First-principles data

DFT (r2SCAN) run on Cu3GeO5 [P2/m] finished: computed direct band gap = 0.56 eV